DFT results

formula & system & functional & remark & q(E$_F$ = E$_{VBM}$), GaN [e] & q (E$_F$ at GaN CBM) [e] \\
\hline
O on N's site with added H near the interface of Si3N4 on the polar faces of GaN & depth 1.4 Å in the GaN, Ga-polar (0001) face against Si$_3$N$_4$, interface 1 & r2SCAN meta-GGA & one site in one model; shallow levels aren't counted; its depth differs with its charge & 2 & 0.00 \\
a Ga vacancy near the interface of pseudomorphic Al0.5Ga0.5N on GaN(0001) & 1.0 Å into the GaN from interface 1, the Ga face, (0001), of GaN against Al0.5Ga0.5N, at a site bonded to 4 N & TASK & one site in one model; shallow levels aren't counted; the defect moves or rebonds away from this site; includes a wider rearrangement of the stack & 3 & -3 \\
interstitial H near the interface of SiO2 on the polar faces of GaN & 1.8 Å into the amorphous SiO2 from interface 1, the Ga face, (0001), of GaN against SiO2, bonded to 1 O at charge +1, bonded to 1 Ga at charge -1 & r2SCAN meta-GGA & one site in one model; shallow levels aren't counted & 1 & -1 \\